Computed values

When the recoil ejection of AlBr from the surface of initially bare Al(110), then modified (added Br: 4.4 per nm²) (kick along the outward normal to the group AlBr as a whole with ligands that it shared with its neighbours, which has 7 Al-Al and 1 Br-Al bonds to the surface and whose Al lies 2.40 Å below the highest atom, 0.90 nm² cell at 0 K, one trajectory after a recoil of 2.917 eV) is calculated with r2SCAN molecular dynamics, the AlBr center-of-mass kinetic energy along the surface normal at 23.44 fs is 2.45 eV, the AlBr center-of-mass kinetic energy along the surface normal at 50.71 fs is 1.77 eV, the AlBr center-of-mass kinetic energy along the surface normal at 77.98 fs is 1.32 eV, the AlBr center-of-mass kinetic energy along the surface normal at 116.94 fs is 0.89 eV, the AlBr center-of-mass kinetic energy along the surface normal at 159.8 fs is 0.59 eV and the AlBr center-of-mass kinetic energy along the surface normal at 210.44 fs is 0.39 eV.